Simulation summary

We ran optB88-vdW on Sr2C13O2 [P321] and found that its V/N is 12.3 A^3/atom.